First-principles data

1. bare Mo(110) versus amorphous SiO2 with 4.1 OH per nm², initial uptake of tricarbonyl(trimethylenemethane)ruthenium after the inhibitor acetylacetone (enol) (100 Pa; a layer with a one-molecule gap in each cell wherever it stays), precursor at 10 Pa: transition-state theory on rev-vdW-DF2//r2SCAN+rVV10 (no better than guessing on published processes) (remark: this method missed its lab check on sticking probabilities; first steps on ideal surfaces, not a film's selectivity; one patch of a glass that a learned potential made; the reference surface relaxed to a lower form; the slab has a lower form; this approach missed its lab check on selectivity; uptake on Mo(110) is rough) log10 of the uptake rate ratio of Mo(110) to SiO2 at 150 °C -0.2